Task: estimate the r²SCAN result for tetragonal Al2GaTi (space group I4/mmm).
Answer: λep⟨(ħω)²⟩ 169 meV² and logarithmic average phonon frequency ω_log in r2SCAN, including any spin-orbit correction 26.0 meV

Q: What does r²SCAN give for cubic Al3Ti?
A: The λep⟨(ħω)²⟩ is 323 meV² and the logarithmic average phonon frequency ω_log in r2SCAN, including any spin-orbit correction is 28.7 meV.

Task: estimate the Eliashberg theory (on r2SCAN's linear response, with PBEsol's spin-orbit correction) result for tetragonal BiAc4Te3 (space group I4/mmm).
Answer: λep⟨(ħω)²⟩ 32.3 meV² and logarithmic average phonon frequency ω_log in r2SCAN, including any spin-orbit correction 7.7 meV

Task: estimate the Eliashberg theory (on r2SCAN's linear response, with PBEsol's spin-orbit correction) result for sudburyite (PdSb).
Answer: λep⟨(ħω)²⟩ 72.5 meV² and logarithmic average phonon frequency ω_log in r2SCAN, including any spin-orbit correction 9.3 meV

Q: What does r²SCAN give for Zr2BeAs (space group P21/m)?
A: The λep⟨(ħω)²⟩ is 273.2 meV² and the logarithmic moment ω_log of the Eliashberg spectral function at the r2SCAN level is 23.0 meV.

Q: What does r²SCAN give for tetragonal Pd2Ge (space group I4/mmm)?
A: The λep⟨(ħω)²⟩ is 61.1 meV² and the logarithmic average phonon frequency ω_log in r2SCAN, including any spin-orbit correction is 11.6 meV.

Task: estimate the r²SCAN result for tetragonal Pt7TmSb2 (space group I4/mmm).
Answer: λep⟨(ħω)²⟩ 32.2 meV² and logarithmic moment ω_log of the Eliashberg spectral function at the r2SCAN level 10.0 meV

Task: estimate the Eliashberg theory (on r2SCAN's linear response, with PBEsol's spin-orbit correction) result for La2ZnSb4 (space group P-4m2).
Answer: λep⟨(ħω)²⟩ 56 meV² and logarithmic average phonon frequency ω_log in r2SCAN, including any spin-orbit correction 10.3 meV

Q: What does Eliashberg theory (on r2SCAN's linear response, with PBEsol's spin-orbit correction) give for tetragonal Sn3AgCs (space group I4mm)?
A: The λep⟨(ħω)²⟩ is 64.3 meV² and the logarithmic average phonon frequency ω_log in r2SCAN, including any spin-orbit correction is 8.0 meV.

Q: What does Eliashberg theory (on r2SCAN's linear response, with PBEsol's spin-orbit correction) give for rhombohedral PtTe (space group R-3m)?
A: The λep⟨(ħω)²⟩ is 65.2 meV² and the logarithmic average phonon frequency ω_log in r2SCAN, including any spin-orbit correction is 9.2 meV.

Q: What does r²SCAN give for triclinic Zn2Cu6Ge (space group P-1)?
A: The λep⟨(ħω)²⟩ is 84.5 meV² and the logarithmic moment ω_log of the Eliashberg spectral function at the r2SCAN level is 13.4 meV.

Q: What does Eliashberg theory (on r2SCAN's linear response, with PBEsol's spin-orbit correction) give for rhombohedral Pt3Te8 (space group R-3)?
A: The λep⟨(ħω)²⟩ is 55.4 meV² and the logarithmic average phonon frequency ω_log in r2SCAN, including any spin-orbit correction is 8.9 meV.

Q: What does r²SCAN give for hexagonal Ga2Cu2ZrHf (space group P-6m2)?
A: The λep⟨(ħω)²⟩ is 53.7 meV² and the logarithmic moment ω_log of the Eliashberg spectral function at the r2SCAN level is 15.6 meV.

Task: estimate the r²SCAN result for AlMoB MAB phase.
Answer: λep⟨(ħω)²⟩ 382 meV² and logarithmic average phonon frequency ω_log in r2SCAN, including any spin-orbit correction 31.7 meV

Task: estimate the r²SCAN result for ZrGa (space group I41/amd).
Answer: λep⟨(ħω)²⟩ 92.7 meV² and logarithmic average phonon frequency ω_log in r2SCAN, including any spin-orbit correction 17.1 meV

Task: estimate the r²SCAN result for rhombohedral YLi4P2 (space group R-3m).
Answer: λep⟨(ħω)²⟩ 292.4 meV² and logarithmic average phonon frequency ω_log in r2SCAN, including any spin-orbit correction 26.3 meV

Q: What does r²SCAN give for RbNa3Ag8 (space group R3m)?
A: The λep⟨(ħω)²⟩ is 27.9 meV² and the logarithmic average phonon frequency ω_log in r2SCAN, including any spin-orbit correction is 8.5 meV.

Task: estimate the r²SCAN result for orthorhombic Ag5RhMg6 (space group Immm).
Answer: λep⟨(ħω)²⟩ 83 meV² and logarithmic average phonon frequency ω_log in r2SCAN, including any spin-orbit correction 12.3 meV

Q: What does Eliashberg theory (on r2SCAN's linear response, with PBEsol's spin-orbit correction) give for VIr8 (space group I4/mmm)?
A: The λep⟨(ħω)²⟩ is 178 meV² and the logarithmic average phonon frequency ω_log in r2SCAN, including any spin-orbit correction is 17.6 meV.

Q: What does r²SCAN give for NbPt5 (space group Cmmm)?
A: The λep⟨(ħω)²⟩ is 66.6 meV² and the logarithmic moment ω_log of the Eliashberg spectral function at the r2SCAN level is 12.5 meV.

Q: What does r²SCAN give for cubic TcTa (space group Pm-3m)?
A: The λep⟨(ħω)²⟩ is 67.1 meV² and the logarithmic moment ω_log of the Eliashberg spectral function at the r2SCAN level is 21.1 meV.

Q: What does Eliashberg theory (on r2SCAN's linear response, with PBEsol's spin-orbit correction) give for PtRhTe3 (space group R-3m)?
A: The λep⟨(ħω)²⟩ is 108.9 meV² and the logarithmic average phonon frequency ω_log in r2SCAN, including any spin-orbit correction is 8.6 meV.

Task: estimate the r²SCAN result for monoclinic AuPd4B (space group C2/c).
Answer: λep⟨(ħω)²⟩ 89.4 meV² and logarithmic moment ω_log of the Eliashberg spectral function at the r2SCAN level 13.3 meV

Q: What does r²SCAN give for rhombohedral Ga2La2Se (space group R-3m)?
A: The λep⟨(ħω)²⟩ is 72.4 meV² and the logarithmic average phonon frequency ω_log in r2SCAN, including any spin-orbit correction is 14.3 meV.

Task: estimate the r²SCAN result for orthorhombic Ba2NaO (space group Cmme).
Answer: λep⟨(ħω)²⟩ 32 meV² and logarithmic average phonon frequency ω_log in r2SCAN, including any spin-orbit correction 8.4 meV

Q: What does r²SCAN give for orthorhombic InNi2Tb2 (space group Cmmm)?
A: The λep⟨(ħω)²⟩ is 61.2 meV² and the logarithmic average phonon frequency ω_log in r2SCAN, including any spin-orbit correction is 11.9 meV.

Q: What does r²SCAN give for cubic ordered Mg0.5Cd0.5Ag (space group Fm-3m)?
A: The λep⟨(ħω)²⟩ is 56 meV² and the logarithmic average phonon frequency ω_log in r2SCAN, including any spin-orbit correction is 9.3 meV.

Task: estimate the r²SCAN result for orthorhombic GaTi2Ge3 (space group Amm2).
Answer: λep⟨(ħω)²⟩ 131.4 meV² and logarithmic moment ω_log of the Eliashberg spectral function at the r2SCAN level 20.8 meV

Task: estimate the r²SCAN result for TiIn3 (space group I4/mmm).
Answer: λep⟨(ħω)²⟩ 55.4 meV² and logarithmic average phonon frequency ω_log in r2SCAN, including any spin-orbit correction 13.4 meV

Q: What does r²SCAN give for rhombohedral Ga4CuPd3 (space group R3)?
A: The λep⟨(ħω)²⟩ is 53 meV² and the logarithmic moment ω_log of the Eliashberg spectral function at the r2SCAN level is 12.8 meV.

Task: estimate the r²SCAN result for orthorhombic Ru6NbSc5 (space group Immm).
Answer: λep⟨(ħω)²⟩ 126 meV² and logarithmic average phonon frequency ω_log in r2SCAN, including any spin-orbit correction 19.6 meV

Q: What does r²SCAN give for orthorhombic Pd2NiCa2 (space group Immm)?
A: The λep⟨(ħω)²⟩ is 29 meV² and the logarithmic moment ω_log of the Eliashberg spectral function at the r2SCAN level is 13.1 meV.